Calculated properties

According to DFT-r2SCAN, an excess oxygen atom in a-Ru50Ti50 (in one cell, at the most stable site, with nearby atoms Ti 1.92, Ti 1.98, Ti 2.06, Ti 2.09 Å away) (remark: a learned potential made the glass) has a vibrational frequency of O in the fixed host (lowest of three modes) of 309 cm⁻¹, a vibrational frequency of O in the fixed host (middle of three modes) of 401 cm⁻¹ and a vibrational frequency of O in the fixed host (highest of three modes) of 527 cm⁻¹.
At the DFT-HSE06 level, the nitrogen-sodium pair (N_O–Na_Mg) in rock salt MgO (charge +3, spin 1/2, about C1 symmetry, nucleus: N with 2 O at 1.36 to 1.37 Å, 3 Mg at 1.96 to 2.35 Å and 1 Na at 2.31 Å, part of the defect and with the most spin) shows a net p spin on the atom (in its PAW sphere) of 0.426 electrons.
According to DFT-HSE06, C on N's site in Si2N2O (space group Cmc21) (net spin 1 μB at charge 0 and 0 μB at charge -1) (remark: such values missed their lab check) has an emission width at 0 K (electron capture at charge 0) of 0.66 eV and an emission width at 0 K (hole capture at charge -1) of 0.65 eV.
At the DFT-HSE06 level, the bismuth-vacancy pair (Bi_Ge–Vac_Ge) in Ge-I (in its lowest form at each charge) (remark: the spin is unsure) shows a transition level above the valence band top at a hydrostatic volume change of -1.5% (-1/-2) of 0.433 eV, a transition level above the valence band top at a hydrostatic volume change of +1.5% (-1/-2) of 0.424 eV, a transition level above the valence band top at -2% biaxial strain in the (001) plane in the most favourable orientation (-1/-2) of 0.327 eV, a transition level above the valence band top at +2% biaxial strain in the (001) plane in the most favourable orientation (-1/-2) of 0.231 eV, a transition level above the valence band top at -1% strain under uniaxial stress along [110] in the most favourable orientation (-1/-2) of 0.346 eV and a transition level above the valence band top at +1% strain under uniaxial stress along [110] in the most favourable orientation (-1/-2) of 0.355 eV.
According to r2SCAN+rVV10, the band of the O-H stretch of hydrogen-bonded OH bonded to two Zn (one mode per cell) at the reacting site before the step O-SiH2(NEt2)* + H2O → O-SiH2(OH)* + HNEt2 (earlier: SiH2(NEt2)2 binds at O-H and loses NEt2 as HNEt2) on amorphous InGaZnO4 with 6.9 OH/nm² (1.2 nm² cell) (remark: such values missed their lab check in r2SCAN+rVV10; one small patch, and a learned potential made the glass; rough for a hydrogen-bonded group) has an anharmonic wavenumber (Morse estimate) of 3451 cm-1.
According to ωB97X-D3(BJ), the gas-phase ligand exchange Sn(N(CH3)2)4 + AlCl3 → Sn(N(CH3)2)3Cl + Al(N(CH3)2)Cl2 has a Sn-N distance (reacting bond in the first reactant) of 2.01 Å, a Sn-N Mayer bond order (reacting bond in the first reactant) of 0.87, a Hirshfeld charge on the Sn in the first reactant of 0.66 e, a Al-Cl distance (reacting bond in the second reactant) of 2.07 Å, a Al-Cl Mayer bond order (reacting bond in the second reactant) of 1.27 and a Hirshfeld charge on the Al in the second reactant of 0.54 e.
At the r2SCAN+rVV10 level, the reaction N(surface) + 3/2 Br2(g) → 3 Br(surface) + 1/2 N2(g) on originally bare GaN(10-10) in which 1.0 N per nm² were replaced by 3 Br apiece (0.99 nm² cell) (remark: not checked against measurements) shows a mean reaction energy (from zero up to this coverage) of -5.34 eV.
According to DFT-r2SCAN, an In atom (bonded to 6 O; 3.85 Å from the defect) at interstitial H (charge +1; as a hydroxyl; nearest metals Ga at 2.3 Å, In at 2.4 Å, Ga at 2.6 Å, In at 3.0 Å and In at 3.4 Å) in amorphous In-Ga-O with In:Ga = 2:1 (remark: such values missed their lab check, which had only other elements; a learned potential made the glass) has a quadrupole coupling C_Q of ¹¹⁵In of -158 MHz and a field-gradient asymmetry η of 0.32.
According to r2SCAN + Kubo-Greenwood on PBEsol geometries, Al randomly substituted for Si in TiSi2 (space group Fddd, no. 70) (11.9 per 100 lattice sites, or 18% of the Si sites, atoms at rest, averaged over directions) has a residual resistivity of 29.4 μΩ cm and a residual resistivity per defect concentration of 2.5 μΩ cm per % of sites.
At the rev-vdW-DF2 level, the loss of one Cl atom from adsorbed RhCl3 to the Rh(111) surface, leaving RhCl2* and Cl*, at a silicon precoverage of 9.9 atoms per nm² (1.01 nm² cell) (remark: this method missed its lab check on clean surfaces' barriers; a bond is so stretched that an adsorbate may be little more than its pieces; it may split as it lands) shows an activation barrier from the adsorbed reactant of 0.23 eV.
According to RPBE//rev-vdW-DF2, AlHBr adsorbed on the ZrAl3(110) surface, D0₂₃ structure, Al-terminated (remark: the same calculation in rev-vdW-DF2 missed its lab check) has a formation energy (against Al(s) and HBr(g)) of -1.59 eV.
According to DFT-PBEsol, the band of the O-H stretch of weakly hydrogen-bonded OH bonded to Si (one mode per cell) at the reacting site after the step Ga-O-H* + HfCl4 → Ga-O-HfCl3* + HCl (earlier: GaMe3 binds at O-H and loses Me as CH4, then H2O replaces the grafted group's Me with OH, releasing CH4 (twice)) on α-cristobalite SiO2(101) surface with 4.9 single silanol groups per nm² (1.6 nm² cell) (remark: another conformer than in r2SCAN+rVV10; the product may have lower forms) has a mean length of the stretching bonds of 0.986 Å.
According to LAK on r2SCAN geometries, an O atom (bonded to 3 In and 1 Ga; 3.41 Å from the defect) at an O vacancy holding two H (charge +2; as one H on metal and a hydroxyl; the missing O was bonded to 2 In and 2 Ga; nearest metals Ga at 2.0 Å, In at 2.3 Å, Ga at 2.3 Å, In at 3.0 Å and In at 3.3 Å) in amorphous In-Ga-O with In:Ga = 1:1 (remark: such values missed their lab check; a learned potential made the glass) has a quadrupole coupling C_Q of ¹⁷O of 2.20 MHz.
According to RPBE ΔSCF on r2SCAN+rVV10 geometries, a Cl atom (bonded to Al, and to W of the surface) of intact adsorbed AlMe2Cl on clean (110) surface of tungsten (coverage 0.88 per nm²) (remark: not checked against measurements; at best metastable, as a reacted form is lower) has a core-level Cl 2p3/2 binding-energy shift (relative to Cl bonded to Al in gaseous AlMe2Cl, after adding the adsorbate-free surface's work function) of -1.62 eV.
At the RPBE + harmonic transition-state theory on rescaled r2SCAN geometries and vibrations level, diffusion of interstitial helium in Ni3Al (space group Pm-3m, no. 221) (remark: not checked against measurements; run without spin, though r2SCAN would give the crystal moments; most of the impurity would be trapped at vacancies, so a measured diffusivity would be lower) shows a log10 of the diffusivity in m²/s (100 °C) of -13.1, a log10 of the diffusivity in m²/s (400 °C) of -9.8, a log10 of the diffusivity in m²/s (800 °C) of -8.3, an activation energy of diffusion (Arrhenius slope at 400 °C) of 0.55 eV and a log10 of the diffusion prefactor D0 in m²/s (400 °C) of -5.8.
At the LAK on r2SCAN geometries level, an O atom (bonded to 2 Ga and 1 Zn; 2.91 Å from the defect) at interstitial H (charge -1; as H on metal; nearest metals Ga at 1.5 Å, Ga at 2.6 Å, Ga at 2.8 Å, Ga at 3.1 Å and Zn at 3.1 Å) in amorphous Ga-Zn oxide (Ga:Zn = 2:1) (remark: such values missed their lab check; a learned potential made the glass; usually not the lowest form at this charge; includes a lasting rearrangement of the glass) shows a quadrupole coupling C_Q of ¹⁷O of 4.83 MHz.